Computed values

Compound  System  Functional  Remark  Result
amorphous Si3N4 with 4.3 F and 4.3 NH per nm²  full inhibitor layer of (dimethylamino)trimethylsilane (bound by SiMe3(NMe2) → SiC3H9* + C2H6N*, opening a bond of the surface), 1.16 nm² cell, 0.9 molecules per nm²  r2SCAN+rVV10  another form might fill its gaps; one patch of a glass that a learned potential made; the slab has a lower form; this layer may not form  covered area fraction (van der Waals spheres) 0.42; largest opening diameter 6.5 angstrom; mean top-atom height of the adsorbed molecules above the surface 4.2 angstrom
the reaction CF3C(O)2CHC(O)O* → CF3C(O)O* + CHC(O)O* on Cu(111)  -  harmonic transition-state theory on r2SCAN+rVV10//rev-vdW-DF2  the same calculation in rev-vdW-DF2 missed its lab check on barriers  log10(k1/s⁻¹), forward step, T = 200 °C 6.0; log10(k1/s⁻¹), forward step, T = 300 °C 7.4; log10(k1/s⁻¹), forward step, T = 400 °C 8.4; log10(k_rev/s⁻¹) at 300 °C, per site at unit coverages 3.3
third transition state in the aqueous oxidation of the Ge-Si bond of Ge(SiH3)(OH)2-SiH3 (a cluster model of SiGe) by HOCl  3 further explicit waters, etchant at 1 mol/L, multistep oxidation; at this point: Ge-O forms, Ge-Si breaks and O-Cl breaks  B3LYP-D4/C-PCM  -  r(Ge–Si_leaving) 2.527 angstrom; magnitude of the unstable-mode frequency 108 cm^-1; length of the forming Ge–O bond 2.682 angstrom; angle θ between the incipient bond and the bond to the leaving group (LG) 41 deg
an isolated pair of neutral Sn and Tl atoms  lowest electronic state found, relative to the separate atoms  scalar-relativistic Hartree-Fock  not checked against measurements; lacks spin-orbit coupling, which matters here  interatomic potential energy U(r) at r = 1.2 Å 149.7 eV; interatomic potential energy U(r) at r = 1.3 Å 97.40 eV; interatomic potential energy U(r) at r = 1.4 Å 63.82 eV; interatomic potential energy U(r) at r = 1.5 Å 42.18 eV; interatomic potential energy U(r) at r = 1.6 Å 28.08 eV; interatomic potential energy U(r) at r = 1.8 Å 12.61 eV
alpha-quartz SiO₂  V_{O}-Ge_{Si} associate, charge +1, spin 1/2, about C1 symmetry, nucleus: Ge with 3 O at 1.75 Å, part of the defect and with the most spin  HSE06 hybrid DFT  this charge is never the stable one; the isotropic part lacks core polarization  isotropic ⁷³Ge hyperfine constant -652 MHz; b(⁷³Ge) (hyperfine tensor with A∥ = a + 2b) -23.0 MHz
butanal adsorbed on Si0.5Ge0.5(100)-(2×1), with one H on each dimer atom  coverage 0.82 per nm², intact  RPBE-D3//r2SCAN+rVV10  not checked against measurements; one random arrangement of the alloy; at best metastable, as a reacted form is lower in r2SCAN+rVV10  electronic adsorption energy ΔE_ads, exothermic negative -0.26 eV
the reaction cyclo[CH(O)CH2CH2CHCHCH]* → cyclo[CH(O)CH2CHCHCHCH]* + H* on Mo(110)  -  RPBE//rev-vdW-DF2  -  transition-state energy relative to the adsorbed reactant 0.29 eV
Si-I  Pd_{Si} center, in its lowest form at each charge  r2SCAN meta-GGA  the spin is unsure  algebraically smallest eigenvalue of Pij, the elastic dipole tensor, in the -1 charge state with EF at the valence-band edge (positive if the crystal expands) -8.0 eV; intermediate principal component of the defect elastic dipole in charge state -1, Fermi energy at the valence-band maximum, positive for a defect that expands the host -2.3 eV; largest elastic dipole eigenvalue at charge -1, Fermi energy at the valence-band maximum (positive if the lattice expands) 6.9 eV